DFT results

Compound  Space group  Case  Functional  Volume per atom [Å³/atom]
ZnMg5  No. 38  -  BLYP  21.5
GeClF3  No. 36  under an applied pressure of 4 GPa  r²SCAN+D3(BJ)  15.1
Pd5PtAs  No. 123  biaxially strained by +1.5% in the (001) plane  r²SCAN  15.9
ScNb4Fe5  P4/mmm  -  PBEsol  14.0